Calculations on C2H10N2O5 (P2_12_12) with HSE06+D3(BJ) yield an electron effective mass of 1.68 electron masses.

With optB88-vdW, we obtain for Al5Sn3 (P4/mmm) a computed band gap of 0.00 eV.

Calculations on Hf2SnS5Se (P3m1) with DFT-LDA yield a computed band gap of 0.38 eV.

With r2SCAN-L, we obtain for Ga5AlN3As3 (P3m1) a density of states within about 0.4 eV of the Fermi level of 0.068 states/eV per atom.